Crystal  Symmetry  Functional  Result  experiment
trigonal Li2SiF6  P321, No. 150  DFT-r2SCAN  theoretical density 2.99 g/cm³; formation energy with respect to competing phases -78 meV per atom; cohesive energy of the solid 4.84 eV/atom  density 2.8 g/cm³ (hexagonal)
cubic HfOS  P213, No. 198  r²SCAN+rVV10, averaged at 300 K  mean hole effective mass mh* 1.26 mₑ  -
Na2ZnSnS4  I-42m  r²SCAN+rVV10, quasi-harmonic to first order  average linear CTE at 300 K (r2SCAN) 29.1 ×10⁻⁶ K⁻¹; mode-averaged Grüneisen parameter at 300 K calculated with the r²SCAN functional 1.64  -
tetragonal InRh2Sc  P4/mmm, No. 123  DFT-PBEsol  ρ(300 K) for 8 nm × 8 nm wire 23.2 μΩ cm  -
tetragonal AgBaGe3  I4mm, No. 107  DFT-r2SCAN  average volume per atom 23 Å^3/atom  -
tetragonal Be3Pt4  P4/mmm, No. 123  DFT-r2SCAN  phonon-limited resistivity at 300 K along the most conductive direction (r2SCAN) 3.39 μΩ cm; maximum-to-minimum directional resistivity ratio from the r²SCAN functional 1; phonon-limited resistivity at 77 K from the Ziman formula (r2SCAN) 0.51 μΩ cm; temperature coefficient of resistivity (TCR) due to electron-phonon scattering at 300 K, calculated with r2SCAN 0.39 % per K; τ_Drude (300 K, r2SCAN) 24.4 fs; r2SCAN plasma frequency 7.69 eV  -
monoclinic ZnCs2SiTe4  C2, No. 5  r²SCAN with spin-orbit coupling  ΔE_valley (VBM, r2SCAN) 0.000 meV  -
monoclinic TaO4Cl  P2, No. 3  r²SCAN+rVV10  formation energy -1.6 eV/atom  -
CaZn2N2  P-3m1  r²SCAN+rVV10  average volume per atom 12 Å^3/atom  -
GaSi3P  R3m  DFT-r2SCAN  electron effective mass for density of states calculations 1.59 mₑ; lightest principal electron mass 0.26 mₑ; maximum directional electron effective mass 0.94 mₑ; interband spacing to the next-higher band at the electron band edge 0.50 eV; hole DOS mass 0.89 mₑ; lowest hole effective mass in any crystal direction 0.22 mₑ  -
hexagonal PdMo4P5  P63/mmc, No. 194  DFT-PBEsol  average volume per atom 14 Å^3/atom  -
Y2NbRu3  Cmmm  DFT-r2SCAN  formation energy -0.4 eV/atom  -